Computed values

* MgPtAgIn (F-43m), in the unit cell of MgPtCuIn: r2SCAN meta-GGA mean distance to the nearest neighbour 2.763 Å, mean distance from the Ag site to its 8 nearest neighbours 2.763 Å
* K2SnHfSe4 (P2/m), +1.12% shear, axes [100] and [010]: r2SCAN meta-GGA mean distance to the nearest neighbour 2.875 Å, shortest distance from Hf to its first shell of neighbours 2.667 Å, longest distance from Hf to its first shell of neighbours 2.756 Å
* zinc oxide, +1.5% shear, axes [1-100] and [11-20]: HSE06 hybrid DFT mean distance to the nearest neighbour 1.977 Å, shortest distance from Zn to its first shell of neighbours 1.977 Å, longest distance from Zn to its first shell of neighbours 1.987 Å
* B2AsSb (R3m), uniaxially strained by +3% along [1-100], zero transverse strain: r2SCAN meta-GGA mean distance to the nearest neighbour 2.134 Å, shortest distance from As to its first shell of neighbours 2.067 Å, longest distance from As to its first shell of neighbours 2.218 Å
* Hf2TiMnAl3 (P6mm), uniaxially strained by +2% along [11-20], zero transverse strain: r2SCAN meta-GGA (remark: doubtful) mean distance to the nearest neighbour 2.675 Å, shortest distance from Hf to its first shell of neighbours 2.963 Å, longest distance from Hf to its first shell of neighbours 3.326 Å
* TiAu2 (I4/mmm), +2.4% (100) biaxial strain, out-of-plane dimension fixed: r2SCAN meta-GGA mean distance to the nearest neighbour 2.848 Å, shortest distance from Au to its first shell of neighbours 2.848 Å, longest distance from Au to its first shell of neighbours 2.957 Å
* CN (Pnnm), uniaxially strained by +1% along [010], zero transverse strain: HSE06 hybrid DFT mean distance to the nearest neighbour 1.424 Å, shortest distance from C to its first shell of neighbours 1.424 Å, longest distance from C to its first shell of neighbours 1.595 Å
* hexagonal mercuric oxide: r²SCAN+D3(BJ) (remark: doubtful) mean distance to the nearest neighbour 2.036 Å, shortest distance from Hg to its first shell of neighbours 2.036 Å, longest distance from Hg to its first shell of neighbours 2.036 Å